Calculated properties

Crystal & Symmetry & Case & Theory & Remark & Result \\
\hline
Si & - & substitutional Pt impurity adjacent to a substitutional C impurity, global-minimum configuration found for each charge state & DFT-HSE06 & - & formation energy relative to the unstrained crystal at -1.5% hydrostatic volume strain, defect charge 0 -264 meV; formation energy relative to the unstrained crystal at +1.5% hydrostatic volume strain, defect charge 0 255 meV; ΔE$_f$ at -2% biaxial strain in the (001) plane, lowest-energy defect orientation, q = 0 -503 meV; ΔE$_f$ at +2% biaxial strain in the (001) plane, lowest-energy defect orientation, q = 0 386 meV; change in defect formation energy at -1% strain under uniaxial stress along [110] for charge state 0, most favorable orientation -173 meV; change in defect formation energy at +1% strain under uniaxial stress along [110] for charge state 0, most favorable orientation 30 meV \\
4H-SiC & P6$_3$mc, no. 186 & Si vacancy adjacent to Si-site Ti, global-minimum configuration found for each charge state & DFT-HSE06 & not checked against measurements & ΔE$_f$ (q = -3, E$_F$ = E$_{VBM}$) at a hydrostatic volume change ΔV/V$_0$ = -1.5% 177 meV; ΔE$_f$ (q = -3, E$_F$ = E$_{VBM}$) at a hydrostatic volume change ΔV/V$_0$ = +1.5% -190 meV; change in defect formation energy at -2% biaxial strain in the (001) plane for charge state -3, with the Fermi level at the VBM 316 meV; change in defect formation energy at +2% biaxial strain in the (001) plane for charge state -3, with the Fermi level at the VBM -1001 meV; E$_{form}$(ε = -1%) − E$_{form}$(ε = 0), uniaxial σ ∥ [100], q = -3, E$_F$ = E$_V$, lowest-energy orientation -109 meV; E$_{form}$(ε = +1%) − E$_{form}$(ε = 0), uniaxial σ ∥ [100], q = -3, E$_F$ = E$_V$, lowest-energy orientation -271 meV \\